PBEsol run on CuAl2 (space group I4/mcm), randomly placed Sb atoms on Al sites, 11.9 per 100 lattice sites, or 18% of the Al sites (remark: not fully relaxed) finished: minimum Sb–Sb nearest-neighbor distance = 2.88 Å, closest Sb···Cu contact = 2.55 Å, closest Sb···Al contact = 2.69 Å, minimum Cu–Cu nearest-neighbor distance = 2.42 Å, closest Cu···Al contact = 2.45 Å, minimum Al–Al nearest-neighbor distance = 2.60 Å
r2SCAN+rVV10 on rescaled r2SCAN geometries run on hafnium diboride (space group P6/mmm, No. 191), H bound to the B vacancy (remark: not checked against measurements) finished: log10 of the vacancy-to-host-atom ratio at which half of the hydrogen is trapped at 100 °C = -27.9, log10 of the vacancy-to-host-atom ratio at which half of the hydrogen is trapped at 400 °C = -15.8, log10 of the vacancy-to-host-atom ratio at which half of the hydrogen is trapped at 800 °C = -10.3
r2SCAN+rVV10//rev-vdW-DF2 run on chd adsorbed on Rh(111) precovered with 3.0 CH₂CHCH₂ per nm², 1.01 nm² cell, chd: 1,3-cyclohexadiene (remark: the same calculation in rev-vdW-DF2 missed its lab check on clean surfaces; the layer rearranges into a higher form than its reference, and a lower one may exist; the slab's lower magnetic state isn't used) finished: energy of adsorption (negative = exothermic) = -1.69 eV, adsorption energy difference from the bare surface (positive if weaker) = 1.12 eV
HISS run on N_O defect near the interface between amorphous SiO₂ and the amorphous InGaZnO₄ beneath it, 0.3 Å into the amorphous SiO2 from interface 1, at a site bonded to 1 In + 1 Si + 1 Zn (remark: one site in one model; a metastable level in HSE06; includes a wider rearrangement of the stack; not converged with the cell's size; the same calculation in HSE06 missed its lab check) finished: +3/+2 trap level above the valence band edge of amorphous InGaZnO₄ = 2.70 eV, +2/+1 trap level above the valence band edge of amorphous InGaZnO₄ = 1.59 eV, 0/-1 trap level above the valence band edge of amorphous InGaZnO₄ = 2.67 eV
PBEsol on r2SCAN geometries run on initially bare TiN(100), then modified (added Cl: 11.2 per nm²), recoil ejection of TiCl from the surface, kick along the outward normal to the group TiCl as a whole, which has 1 Ti-N and 4 Ti-Cl bonds to the surface and whose Ti lies 2.28 Å below the highest atom, 0.71 nm² cell at 0 K (remark: not checked against measurements) finished: E_removal (neutral TiCl to infinite separation, unrelaxed) = 9.21 eV
RPBE-D3//r2SCAN+rVV10 run on MeOH adsorbed on graphite(0001), coverage 0.77 per nm², intact finished: adsorption energy, defined as E(adsorbate/surface) − E(surface) − E(free adsorbate) = -0.24 eV
RPBE//r2SCAN+rVV10 run on otherwise clean 2×2-reconstructed InP(111)A, reaction C2H5* → C2H5(g) (desorption of a radical) at a surface In atom, a neighbouring P bears nothing, 1.80 nm² cell (remark: not checked against measurements) finished: calculated desorption energy = 0.60 eV
r2SCAN-D4//ωB97X-D3(BJ) run on gas-phase formation of HfH₂I₂ and HI from HfHI₃ and H₂ by protonolysis (remark: the same calculation in ωB97M-V missed its lab check on transition metals' reaction enthalpies) finished: heat of reaction ΔH at 298 K = 193.3 kJ mol⁻¹